DFT results

Formula; Symmetry; System; Theory; Result
Cl6Rb2Sb; Fm-3m, no. 225; neutral oxygen interstitial (O_i), 36-atom cell, from the pure elements; MACE-MPA-0 (machine-learned potential); formation energy -0.16 eV
NbP; P-6m2; (11-20) surface, 8.3 Å film; GGA-PBEsol; density of states within about 0.2 eV of the Fermi energy 0.529 states/eV per atom